Computed values

Ga-Gd codoped zincblende AlN with 4.17% and 4.17% of the cations replaced, respectively, stress-free, one quasi-random Al44Ga2Gd2N48 cell
functional: HSE06 on r2SCAN+rVV10 geometries
remark: not checked against measurements
relative energy (wurtzite phase = 0): 53.8 meV per formula unit

hydroxylated m-HfO2(-111) surface (OH coverage: 2.3 nm⁻² terminal, 2.3 nm⁻² bridging), band of the Hf-O stretch of OH bonded to Hf (mixed with the torsion of OH bonded to Hf; 3 modes per cell) at the reacting site before the step O-H* + HfI4 → O-HfI3* + HI, 1.3 nm² cell
functional: DFT (PBEsol)
average interatomic distance in the bonds that stretch: 2.049 Å